Calculations on the gas-phase ion-pair formation e⁻ + CrO2(OH)(OiPr) → CrO(OH)(OiPr)⁺ + O⁻ + e⁻ with r2SCAN-D4//ωB97X-D3(BJ) (remark: not checked against measurements; the double hybrid and the other functionals disagree) yield a thermochemical threshold energy at 0 K of 11.84 eV.

With CCSD(T) with measured sublimation enthalpies and rev-vdW-DF2's formation energy of the solid, we obtain for the reaction 1/2 [ScBr3]2(g) + 5/2 SiH3N(CH3)2(g) → ScSi(s) + 5/2 CH3NCH2(g) + 3/2 SiBr2(g) + 5 H2(g) a reaction enthalpy at 298 K of 6.83 eV.

With RPBE//rev-vdW-DF2, we obtain for the reaction H2* → 2 H* on Si-terminated PtSi(011) (axes b < a < c) precovered with 12.7 Pt per nm² (in-plane cell area 1.58 nm²) (remark: the layer has a lower arrangement that the search missed; the surface itself rearranges; counts from the reactant's rearranged layer; the layer is metastable; the clean surface was searched harder than the layer; it binds differently on the clean surface) an energy of the transition state less that on the clean surface, both relative to the gas of -0.39 eV.

Calculations on Si adatom overlayer on Ir(100) (in-plane cell area 1.19 nm²) with RPBE//rev-vdW-DF2 (remark: lies above a mixture of thinner and denser layers in rev-vdW-DF2) yield a mean formation energy per adsorbate (8.4 per nm², against SiH4(g) and H2(g)) of -1.54 eV.